Simulation summary

Q: What does r²SCAN give for Ti3Zn2N2 (titanium zinc nitride) (P-3m1)?
A: The mass density is 5.86 g/cm^3, the energy relative to competing phases is 58 meV atom⁻¹, the cohesive energy (E_coh) is 4.98 eV atom⁻¹ and the density of states at the Fermi level is 0.41 per eV per atom.

Task: estimate the r²SCAN result for a (100)-oriented surface of intermetallic TiNbAl2 (I4/mmm).
Answer: work function 4.09 eV